Simulation summary

* PdB₄ in #166: TM density of states within about 0.2 eV of the Fermi level 0.119 states/eV per atom